Simulation summary

r²SCAN predicts that orthorhombic RbBa2TaO5 [Immm] has a theoretical electronic band gap of 3.8 eV.
HSE06 gives trigonal Fr3As2Br9 [P-3m1] a theoretical electronic band gap of 2.6 eV.
r²SCAN predicts that tetragonal HfPdAs [I4/mmm] has a theoretical electronic band gap of 0.0 eV.
r²SCAN gives ScTaGe [P4/nmm] a theoretical electronic band gap of 0.0 eV.
r²SCAN gives monoclinic CoNi4Ir2 [C2/m] a theoretical electronic band gap of 0.0 eV.
r²SCAN gives tetragonal Ba3SrCa2 [P4/mmm] a theoretical electronic band gap of 0.0 eV.
HSE06 predicts that monoclinic NiZr2S4 [Cm] has a theoretical electronic band gap of 0.8 eV.
HSE06 gives monoclinic Cs3Sc2CrTe6 [C2/m] a theoretical electronic band gap of 1.1 eV.
HSE06 gives orthorhombic EuAl3CmO7 [Cmm2] a theoretical electronic band gap of 1.7 eV.
HSE06 gives monoclinic CaGaNbO5 [C2/c] a theoretical electronic band gap of 4.5 eV.
HSE06 gives cubic Mg31ZnO32 [Pm-3m] a theoretical electronic band gap of 6.3 eV.
HSE06 gives monoclinic MgNi2O4 [Cm] a theoretical electronic band gap of 1.4 eV.
r²SCAN gives monoclinic Sr6Mg3Zn [P2_1/m] a theoretical electronic band gap of 0.0 eV.
r²SCAN gives Ta2CoIrGe2 [Pm] a theoretical electronic band gap of 1.2 eV.
HSE06 predicts that Ba5Bi4 [Cmce] has a theoretical electronic band gap of 0.4 eV.
HSE06 predicts that triclinic C22H26CdCl2N6O12 [P-1] has a theoretical electronic band gap of 3.4 eV.